First-principles data

Q: What does transition-state theory on optB88-vdW//r2SCAN+rVV10 (no better than guessing on published processes) give for the initial uptake of (2,4-dimethylpentadienyl)(ethylcyclopentadienyl)ruthenium with no inhibitor on bare Ru(0001) versus β-Si3N4(0001) with 6.0 OH and 6.0 NH per nm² (precursor at 10 Pa) (remark: r2SCAN+rVV10 missed its lab check on sticking probabilities; first steps on ideal surfaces, not a film's selectivity; the slab has a lower form; this approach missed its lab check on selectivity; uptake on Ru(0001) may be too high)?
A: The log₁₀ of the uptake selectivity ratio, Ru(0001) over hydroxylated Si₃N₄, at 150 °C is 9.7, the log₁₀ of the uptake selectivity ratio, Ru(0001) over hydroxylated Si₃N₄, at 250 °C is 7.5 and the log₁₀ of the uptake selectivity ratio, Ru(0001) over hydroxylated Si₃N₄, at 350 °C is 6.0.